{"compound": "elemental silicon", "system": "carbon-carbon pair (C_Si–C_i), charge 0, D2d symmetry, local vibrational mode: the 2nd highest of 3, 2-fold degenerate", "method": "DFT-r2SCAN", "remark": "the ground state's spin is unsure", "Δω_harm (¹²C→¹³C at both defect C atoms) [cm-1]": -23.6}